Computed values

Calculations on ordered Cd0.5Mg0.5CS3 (R-3) (under biaxial strain of +0.5% in the (0001) plane) with r2SCAN meta-GGA yield a relative change in the (0001) interplanar spacing of -0.568 %.
Calculations on hcp Co (P63/mmc) (+0.8% biaxial strain in the (0001) plane) with GGA-PBE yield a relative change in the (0001) interplanar spacing of -0.419 %.
With GGA-PBEsol, we obtain for ordered In0.5Al0.5N (P3m1) (under biaxial strain of +0.8% in the (0001) plane) a relative change in the (0001) interplanar spacing of -0.469 %.
Calculations on RuCo2Ni2Si10 (R-3m) (-2% biaxial strain in the (0001) plane) with GGA-PBEsol yield a relative change in the (0001) interplanar spacing of 1.438 %.
Calculations on ordered InSe0.5S0.5 (P-3m1) (under biaxial strain of -4.5% in the (0001) plane) with PBE+D3(BJ) yield a relative change in the (0001) interplanar spacing of 2.807 %.
With PBE+D3(BJ), we obtain for AlBNP (P-6m2) (-1% biaxial strain in the (0001) plane) a relative change in the (0001) interplanar spacing of -0.018 %.
With DFT-LDA, we obtain for Fe2BiScO6 (R3) (under biaxial strain of -1.5% in the (0001) plane) a relative change in the (0001) interplanar spacing of 1.987 %.
With rev-vdW-DF2, we obtain for GeSb2Te4 (R3m) (under biaxial strain of -1.5% in the (0001) plane) a relative change in the (0001) interplanar spacing of 1.779 %.
With GGA-PBEsol, we obtain for WTi3C4 (R-3m) (-1% biaxial strain in the (0001) plane) a relative change in the (0001) interplanar spacing of 0.640 %.
With GGA-PBEsol, we obtain for Ga2AlN3 (P3m1) (-1% biaxial strain in the (0001) plane) a relative change in the (0001) interplanar spacing of 0.505 %.
Calculations on HgTe (P3_221) (under biaxial strain of -0.5% in the (0001) plane) with GGA-PBE yield a relative change in the (0001) interplanar spacing of 0.222 %.
With rev-vdW-DF2, we obtain for PtSiCSn (P3m1) (under biaxial strain of +1.5% in the (0001) plane) a relative change in the (0001) interplanar spacing of -0.866 %.
With GGA-PBEsol, we obtain for TiWCN (P-3m1) (under biaxial strain of -0.75% in the (0001) plane) a relative change in the (0001) interplanar spacing of 0.525 %.
Calculations on α-Ga2O3 (under biaxial strain of -2% in the (0001) plane) with GGA-PBEsol yield a relative change in the (0001) interplanar spacing of 1.572 %.
Calculations on EuGe2 (P6/mmm) (under biaxial strain of +2% in the (0001) plane) with DFT-LDA yield a relative change in the (0001) interplanar spacing of -1.129 %.
Calculations on ordered Cd0.5Mg0.5Te (P3m1) (under biaxial strain of +0.8% in the (0001) plane) with GGA-PBEsol yield a relative change in the (0001) interplanar spacing of -0.673 %.
With GGA-PBEsol, we obtain for ordered Ge0.75Si0.25 (R3m) (under biaxial strain of -2.25% in the (0001) plane) a relative change in the (0001) interplanar spacing of 0.913 %.
With GGA-PBE, we obtain for PbCdTe2 (R-3m) (+0.5% biaxial strain in the (0001) plane) a relative change in the (0001) interplanar spacing of -0.524 %.
With GGA-PBEsol, we obtain for Ga5AlN6 (P3m1) (+1.2% biaxial strain in the (0001) plane) a relative change in the (0001) interplanar spacing of -0.584 %.
With GGA-PBEsol, we obtain for MnVSr3O8 (R3m) (under biaxial strain of +1% in the (0001) plane) a relative change in the (0001) interplanar spacing of -0.649 %.
Calculations on TiCsBr3 (P6_3/mmc) (under biaxial strain of +2% in the (0001) plane) with GGA-PBEsol yield a relative change in the (0001) interplanar spacing of -0.869 %.
Calculations on VTaN2 (P-6) (under biaxial strain of -2% in the (0001) plane) with GGA-PBE yield a relative change in the (0001) interplanar spacing of 0.990 %.
With GGA-PBE, we obtain for CdMgSSe (P3m1) (+0.75% biaxial strain in the (0001) plane) a relative change in the (0001) interplanar spacing of -0.655 %.
Calculations on WC-type NbN (P-6m2) (under biaxial strain of -1.6% in the (0001) plane) with GGA-PBE yield a relative change in the (0001) interplanar spacing of 0.584 %.
With PBE+D3(BJ), we obtain for ordered GaSe0.25S0.75 (P3m1) (under biaxial strain of +1.5% in the (0001) plane) a relative change in the (0001) interplanar spacing of -0.748 %.
With GGA-PBEsol, we obtain for GaBP2 (P3m1) (under biaxial strain of +1% in the (0001) plane) a relative change in the (0001) interplanar spacing of -0.259 %.
Calculations on ReSSe (P-3m1) (under biaxial strain of +1% in the (0001) plane) with r²SCAN+D3(BJ) yield a relative change in the (0001) interplanar spacing of -0.999 %.
Calculations on Ti5Si3C (P6_3/mcm) (under biaxial strain of +1% in the (0001) plane) with GGA-PBEsol yield a relative change in the (0001) interplanar spacing of -0.518 %.
With r2SCAN meta-GGA, we obtain for Sn2Cu3Au3 (P-6m2) (under biaxial strain of -1% in the (0001) plane) a relative change in the (0001) interplanar spacing of 1.199 %.
Calculations on Ta5Ti3C4 (P3m1) (under biaxial strain of -3% in the (0001) plane) with r2SCAN meta-GGA yield a relative change in the (0001) interplanar spacing of 1.650 %.
Calculations on NbPBr (P-6m2) (-0.75% biaxial strain in the (0001) plane) with PBE+D3(BJ) yield a relative change in the (0001) interplanar spacing of 0.415 %.
Calculations on ordered AlAs0.5Sb0.5 (P3m1) (under biaxial strain of -1% in the (0001) plane) with r2SCAN meta-GGA yield a relative change in the (0001) interplanar spacing of 0.435 %.